DFT results

With r2SCAN+U, we obtain for the lithium manganese oxide Li$_{3}$Mn$_{8}$O$_{16}$ in #6 a magnetic moment per atom of 0.85 μ_B/atom.
Calculations on the manganese scandium selenide Mn$_{2}$Sc$_{2}$Se$_{5}$ in #12 with r2SCAN+rVV10 yield an atomic volume of 22.0 A^3/atom.
Calculations on the yttrium bismuth tin oxide YBiSnO$_{6}$ in #13 with r2SCAN+rVV10 yield a density of 7.47 g/cm3, a formation energy with respect to competing phases of 10 meV/atom and a cohesive energy of the solid of 5.22 eV per atom.
Calculations on the (001) surface of manganese gallium nitride Mn$_{5}$GaN$_{2}$ in #63 with r²SCAN yield a surface energy per unit area of 1.38 J m-2.